{"formula": "BaAu2AlSn", "sg": "Cmme", "xc": "r2SCAN+SOC", "density of states within about 0.4 eV of the Fermi level [states/eV per atom]": 0.431}
{"formula": "SnCo3Ge2", "sg": "P6/mmm", "xc": "r2SCAN meta-GGA", "density of states within about 0.4 eV of the Fermi level [states/eV per atom]": 0.438}
{"formula": "Ti3B3N", "sg": "Cmcm", "xc": "HSE06 hybrid DFT", "density of states within about 0.4 eV of the Fermi level [states/eV per atom]": 0.230}
{"formula": "CoCu7", "sg": "I4/mmm", "xc": "DFT (PBEsol)", "density of states within about 0.4 eV of the Fermi level [states/eV per atom]": 0.686, "largest spin moment on one atom [μB]": 1.205}
{"formula": "CoAg4Cu3", "sg": "P3m1", "case": "Pd substituting for Ag (next to 9 Ag and 3 Cu), 6.25% Pd", "xc": "DFT (PBEsol)", "density of states within about 0.4 eV of the Fermi level [states/eV per atom]": 0.522, "spin polarisation near the Fermi level [%]": -40.93, "net spin moment of the cell [μB]": 6.347, "largest spin moment on one atom [μB]": 1.691}
{"formula": "PdAl2", "sg": "Fm-3m", "case": "Mo substituting for Al, 1 in 32", "xc": "DFT-LDA", "density of states within about 0.4 eV of the Fermi level [states/eV per atom]": 0.405}
{"formula": "Ti2Pd3In", "sg": "P-3m1", "case": "scandium dopant on a titanium site (Sc_Ti) (next to 3 In, 8 Pd and 3 Ti), 1 in 12", "xc": "GAM", "density of states within about 0.4 eV of the Fermi level [states/eV per atom]": 1.159}
{"formula": "Ag2CuSiS4", "sg": "I-4", "xc": "HSE06 hybrid DFT", "density of states within about 0.4 eV of the Fermi level [states/eV per atom]": 0.511}
{"formula": "ZrPdAs", "sg": "P31m", "case": "neutral Pd-on-Zr antisite, 27-atom cell", "xc": "HSE06 hybrid DFT", "density of states within about 0.4 eV of the Fermi level [states/eV per atom]": 0.374}
{"formula": "BaCu4As2", "sg": "R-3m", "case": "neutral vacant barium site (Va_Ba), 28-atom cell", "xc": "r2SCAN meta-GGA", "density of states within about 0.4 eV of the Fermi level [states/eV per atom]": 0.248}
{"formula": "TaMo2", "sg": "P4/mmm", "xc": "r2SCAN meta-GGA", "density of states within about 0.4 eV of the Fermi level [states/eV per atom]": 0.502}
{"formula": "Cu3Ag3Al2", "sg": "Pmm2", "xc": "DFT (PBEsol)", "density of states within about 0.4 eV of the Fermi level [states/eV per atom]": 0.293}